According to r2SCAN+rVV10 shifted to the HSE06 gap, CaCeCuSe3 in Cmcm has a refractive index at long wavelengths of 2.46, an electronic permittivity of 6.03, a refractive index at 589 nm of 2.59, a birefringence at long wavelengths of 0.056, a birefringence at 589 nm of 0.072 and an onset of direct absorption at 1 per μm of 3.36 eV. At the r2SCAN level, KMo3Se3 in P6_3/m (remark: metallic, and in good metals electrons carry most of the heat) shows a bulk over shear modulus of 1.73, a longitudinal sound speed of 3.31 km/s, a transverse sound speed of 1.89 km/s, a mean sound speed of 2.10 km/s, a Debye temperature of 219 K and a minimum lattice thermal conductivity of 0.48 W/(m K).